Computed values

Calculations on SrNi2SiP3 (space group P42/mmc) with r2SCAN yield a ρ of 4.42 g cm⁻³, a signed distance to the hull of all other phases (positive above) of 118 meV per atom, an atomisation energy per atom of 4.32 eV/atom and a density of states at the Fermi level of 0.28 per eV per atom. With derived from diffusion Monte Carlo on cohesion (with LDA's fixed nodes, against r²SCAN), we obtain for B2SeS (space group R3m) a decrease in E_coh on going to DMC of 0.07 eV/atom.